Within rVV10, PbSc2Te4 (R-3m) is found to have a bulk modulus K of 33 GPa.
Mn3Ge (Pm-3n) (+2% uniaxial strain along [001], other dimensions held) was studied in SevenNet-l3i5 (machine-learned potential), where its strain-induced change in total energy equals 3.705 meV/atom and its σ (uniaxial, tension positive) equals 4.785 GPa.